When the neutral point defect V_Pt in CePtSi₂ (Cmcm, no. 63) is calculated with r²SCAN, the vacancy-induced Δμ_tot is 0.03 Bohr magnetons.

When the neutral point defect Vac_V in VO (Pmmn, no. 59) is calculated with r2SCAN+U, the vacancy-induced Δμ_tot is 2.14 Bohr magnetons.

When the neutral point defect V_Nb in Wadsley–Roth Nb₁₂WO₃₃ is calculated with r²SCAN, the vacancy-induced Δμ_tot is 1 Bohr magnetons.

We ran r²SCAN on the neutral point defect V_Ca in Ca₃HoPd₄ (Im3̄m, no. 229) (remark: 4f moments left out) and found that its vacancy-induced Δμ_tot is 0.00 Bohr magnetons.

When the neutral point defect V_Sb in NdPdSb (P6₃/mmc, no. 194) is calculated with r²SCAN (remark: 4f moments left out), the vacancy-induced Δμ_tot is 0.00 Bohr magnetons.

We ran r²SCAN on the neutral point defect V_N in Zr₃CuN (Cmcm, no. 63) and found that its vacancy-induced Δμ_tot is 0.00 Bohr magnetons.

When the neutral point defect V_Se in Ag₂HgSnSeS₃ (P1, no. 1) is calculated with r2SCAN+rVV10, the vacancy-induced Δμ_tot is 0.00 Bohr magnetons.

When a neutral O vacancy in Sr2NiWO6 (I4/m) is calculated with r²SCAN, the vacancy-induced Δμ_tot is 0.00 Bohr magnetons.